- tetragonal CoPt(001)/TiO2(112) [I4_1/amd]: r²SCAN+rVV10 with HSE06 band edges (remark: this method failed a lab check: a barrier's change between two metals on one substrate) electron barrier 0.36 eV, hole barrier 3.23 eV